Simulation summary

| crystal | space group | system | functional | remark | result |
|---|---|---|---|---|---|
| Mo3 V1 | Fm-3m, No. 225 | (110) surface, 4.4 Å thick film | HISS | - | E_vac − E_F 4.53 eV |
| Au | Im-3m | Y substituting for Au, 1 in 32 | SOGGA | doubtful | ΔE_sub -2.48 eV |
| Al1 Cr1 In2 O6 | R3, No. 146 | - | DD-RSH-CAM | - | net magnetic moment μ 0.30 μB/atom |
| Cl1 Co1 F1 | P21/m, No. 11 | 2D slab, 2 layers thick | sX-LDA | - | ionisation energy 8.60 eV |
| Pt2 Ta5 Ti1 | P-4m2, No. 115 | - | DFT-HSE06 | - | volume per atom 16.9 Å³/atom |
| Ni6InSb | P-6m2 | neutral Ni vacancy (site 2 of 2), 24-atom cell | r2SCAN+rVV10 | - | mean density of states in a window of roughly ±0.4 eV centred on E_F 0.870 states/eV per atom |
| Hf3Pd2In3 | P-62m | - | AM05 | - | mean density of states in a window of roughly ±0.2 eV centred on E_F 0.683 states/eV per atom |
| tetragonal dizinc titanate | - | substitutional vanadium on the Ti site, substituted fraction x = 1/4 | DFT-PBEsol | - | net spin magnetic moment per cell 1 μ_B; max. atomic spin moment m_s 0.775 μ_B |